Within r²SCAN+rVV10, a surface Al atom (bonded to 3 N, and to O of the adsorbate; 0.1 Å above the adsorbate-free surface's top heavy atom) beside the adsorbed product of the step MoO2Cl2 → MoO2Cl* + Cl* on bare AlN(10-10) (coverage 1.08 per nm²) (remark: the product may have lower forms) is found to have a shortest Al–N bond length of 1.87 Å, a longest Al-N bond distance of 1.93 Å and a r(Al_surf–O_ads) of 1.76 Å.